DFT results

dried amorphous SiO2 slab with a free OH coverage of 1.4 per nm² and strained Si exposed at the surface, band of the Si-O stretch of O bonded to Hf and Si (mixed with the Hf-O stretch of O bonded to Hf and Si; one mode per cell) at the reacting site after the step O-H* + HfCl4 → O-HfCl3* + HCl, 1.5 nm² supercell by rev-vdW-DF2 (remark: such values missed their lab check in r2SCAN+rVV10; one small patch, and a learned potential made the glass; the product may have lower forms) -> band position (harmonic approximation) 994 cm⁻¹
otherwise hydrogen-saturated 2×1 silicon (001) surface, band of the symmetric Ge-H stretch of GeH3 bonded to Ge (2 modes per cell) at the reacting site after the step Ge2H6(g) → GeH3* + GeH3* (at neighbouring atoms of two dimers in one row (bare Ge and bare Ge)), 2.4 nm² supercell by PBEsol (remark: the product may have lower forms) -> ω_harm (intensity-weighted mean) 2056 cm⁻¹